Simulation summary

ZnSe(100) (F-43m)/NaCl(100) (Fm-3m) interface | r²SCAN+rVV10 | work of separation 0.445 J/m² | shortest distance across 2.61 Å | interface dipole 1.36 eV
BaB2Se6(001) (Cmce)/Mg2Sn(110) (Fm-3m) interface | r²SCAN+rVV10 | work of separation 0.522 J/m² | shortest distance across 2.51 Å | interface dipole 0.831 eV
LaPd3(111) (Pm-3m)/Bi2Te2S(0001) (R-3m) interface | r²SCAN+rVV10 (remark: this method failed a lab check: work of separation) | work of separation 0.987 J/m²
MgGeP2(001) (I-42d)/Mg2GeO4(110) (Fd-3m) interface, fit 2 | r²SCAN+rVV10 | work of separation 1.78 J/m² | shortest distance across 1.82 Å | interface dipole -0.261 eV
Na(110) (Im-3m)/Bi4Se3(0001) (R-3m) interface | r²SCAN+rVV10 | work of separation 0.951 J/m² | shortest distance across 2.79 Å | contact potential -2.13 eV
P63/mmc C(0001) on Fm-3m Cu(111), fit 2 | r²SCAN+rVV10 | work of separation 0.459 J/m² | shortest distance across 3.18 Å | contact potential -0.384 eV
ZrRh3(100) (Pm-3m)/W(100) (Im-3m) interface, fit 3 | r²SCAN+rVV10 | work of separation 5.92 J/m² | shortest distance across 2.42 Å | contact potential 0.288 eV
SrH2(100) (Pnma)/Ge(110) (Fd-3m) interface, fit 2 | r²SCAN+rVV10 | work of separation 1.28 J/m² | shortest distance across 1.60 Å | interface dipole -0.721 eV
Nb5Si3(101) (I4/mcm)/Pd(111) (Fm-3m) interface | r²SCAN+rVV10 | work of separation 4.59 J/m² | shortest distance across 2.38 Å | contact potential -1.43 eV
Pnma NiSi(111) on Fm-3m InTe(100) | r²SCAN+rVV10 | work of separation 1.69 J/m² | shortest distance across 2.45 Å | contact potential 0.142 eV
TiRu(100) (Pm-3m)/FePt(001) (P4/mmm) interface | r²SCAN+rVV10 | work of separation 4.97 J/m² | shortest distance across 2.52 Å
P63/mmc AlTi4N3(0001) on Fm-3m Cu(111) | r²SCAN+rVV10 | work of separation 4.40 J/m² | shortest distance across 2.47 Å | contact potential -0.00703 eV